{"compound": "Ba2Be2O(BO3)2", "space_group": "P312", "method": "r2SCAN", "magnetization M [μB/atom]": 0.00}
{"compound": "Ca5Sb3As", "space_group": "P63/mcm", "method": "r2SCAN", "cell volume per atom [Å³ per atom]": 29.4}
{"compound": "phosphoryl fluoride (POF3)", "space_group": "P-3m1", "method": "PBE+D3", "magnetization M [μB/atom]": 0.00}
{"compound": "BaPd3Pb5", "space_group": "P6/mmm", "method": "r2SCAN", "ΔEf [eV per atom]": -0.36}